Simulation summary

| Crystal | Space group | System | Theory | Remark | Result |
|---|---|---|---|---|---|
| hydroxylated (101) face of α-cristobalite SiO$_2$ with 4.9 OH nm⁻² present as single silanols | - | band of the Hf-H stretch of HfH bonded to four O (one mode per cell) at the reacting site after the step O-Hf(OMe)3* → O-HfH(OMe)2* + H2C=O (earlier: Hf(OMe)4 monomer binds at O-H and loses OMe as MeOH), 1.6 nm² cell | r²SCAN+rVV10 | the product may have lower forms | mean length of the stretching bonds 1.838 Å; Cartesian force constant between the bond's two atoms (along the bond) 11.1 eV/Å² |
| monoclinic HfO$_2$ | No. 14 | complex of substitutional barium on the hafnium site and a hydrogen interstitial defect, net spin 1 μB at charge -2 and 0 μB at charge -3 | r²SCAN | one charge is never the lowest (negative U); the host also self-traps holes; such energies were too low in their lab check | vertical emission energy if radiative (hole capture at charge -3) 0.59 eV; vertical photoionization energy (hole release from charge -2) 3.56 eV |
| wurtzite Al$_{0.67}$Sc$_{0.33}$N(0001) capacitor with short-circuited Mo(110) electrodes | - | 8 cation planes thick, ordered alloy with zigzag chains of the rarer cation, bcc Mo strained to fit the film, abrupt single-domain model, with 1/3 N removed for each outermost cation at its top interface, at the top electrode | RPBE on r²SCAN+rVV10 geometries | the same calculation in r2SCAN+rVV10 missed its lab check; includes any change in the interface's bonding | change in the electron barrier on polarization switching (pointing away from the electrode minus toward it) -0.18 eV |
| a-In–Ga–Zn–O with cation ratio In:Ga:Zn = 3:1:2 | - | O atom (bonded to 2 In, 1 Ga and 1 Zn; 2.82 Å from the defect) at interstitial H (charge -1; as a hydroxyl; nearest metals Ga at 2.3 Å, Zn at 2.5 Å, In at 2.6 Å, In at 2.8 Å and Zn at 2.8 Å) | r²SCAN | not checked against measurements; a learned potential made the glass; it may ionize in a larger cell; metals trap two of the electrons, and in HSE06 such forms are almost never as stable as charge +1; without the cell's charged background, about 0.2 eV higher per unit of positive charge; with the core hole its sign may differ | initial-state O 1s binding-energy shift (relative to its element's mean in the defect-free film) -0.04 eV; initial-state O 1s binding-energy shift (relative to the same atom without the defect) 0.14 eV |
| Cl at the Σ9 (114)[1-10] symmetric tilt grain boundary in bcc W | - | substituting for W 1.4 Å from the boundary plane, one solute atom per 0.85 nm² | r²SCAN | this method missed its lab check; the solute relaxes over 1 Å off that site | segregation energy from a substitutional site in bulk W (negative if bound) -2.54 eV |
| Si on C's site near the interface of Al2O3 on 4H-SiC(0001) | - | 5.8 Å into the 4H-SiC from interface 2, the C face, (000-1), of 4H-SiC against Al2O3, at a site bonded to 4 Si | r²SCAN | one site in one model; the same calculation in HSE06 missed its lab check | transition level above valence band of 4H-SiC (+1/0) 0.11 eV |
| ZnInGaO$_4$ | No. 160 | hydrogen interstitial defect, ordered model, charge +1, no free-carrier scattering, 1e20 defects/cm³ | HSE06 (partly with r²SCAN force constants) + T-matrix and Boltzmann transport | the same calculation in r2SCAN missed its lab check on dopants that give free carriers; the defect's scattering is probably a little low; the real, disordered material conducts heat much less well; rough, as an atom is too loosely held to be harmonic | lattice thermal conductivity at 300 K (along c) 14.0 W/(m K) |
| CaF$_2$ | No. 225 | migration of the $\mathrm{Ga_{Ca}}$–$\mathrm{V_{Ca}}$ pair, path: the lowest for long-range travel, charge -1 | HSE | a rival form or path lies close; not checked against measurements | migration volume (positive if pressure raises the barrier) 8.9 Å³; slope of the migration barrier with tensile biaxial strain in the (001) plane (minimum over orientations) -116 meV/%; slope of the migration barrier with tensile biaxial strain in the (001) plane (maximum over orientations) 24 meV/%; slope of the migration barrier with tensile strain under uniaxial stress along [110] (minimum over orientations) -90 meV/%; slope of the migration barrier with tensile strain under uniaxial stress along [110] (maximum over orientations) 103 meV/% |
| gaseous CoCp(CO)(NMe3) | - | name: carbonyl(cyclopentadienyl)(trimethylamine)cobalt | B2GP-PLYP-D3(BJ)//ωB97X-D3(BJ) | a ground state's spin is unsure; spin-contaminated | electronic energy of the singlet relative to the triplet -1.24 eV |
| wurtzite AlN | No. 186 | complex of substitutional hafnium on the aluminum site and substitutional magnesium on the aluminum site, charge -1, spin 1/2, about Cs symmetry, nucleus: Hf with 5 N at 2.04 to 2.92 Å, part of the defect and with the most spin | HSE | hardly checked against measurements for such a metal; the orbital term is left out, and may be large; the isotropic part lacks core polarization | principal ¹⁷⁷Hf hyperfine value (smallest in size) 62.7 MHz; principal ¹⁷⁷Hf hyperfine value (middle in size) 66.5 MHz; principal ¹⁷⁷Hf hyperfine value (largest in size) 139 MHz |
| Ge | No. 227 | P on Ge's site at the 90° Shockley partial, Burgers vector 1/6⟨112⟩, line along ⟨110⟩, glide plane (111), core structure: glide set, with the single-period reconstruction, one defect per 16.1 Å of line | r²SCAN | not checked against measurements | transition level above the bulk valence band (+1/-1, at the core) 0.13 eV |
| Ga$_7$AlAs$_8$ | No. 216 | substitutional barium on the aluminum site, an ordered alloy, with the pure elements as reservoirs | HSE | not checked against measurements | formation energy with Fermi level in mid gap 2.29 eV; most stable charge with Fermi level in mid gap -1 e; formation energy with Fermi level at valence band top (charge +1) 2.09 eV; formation energy with Fermi level at valence band top (charge 0) 2.31 eV; formation energy with Fermi level at valence band top (charge -1) 3.03 eV |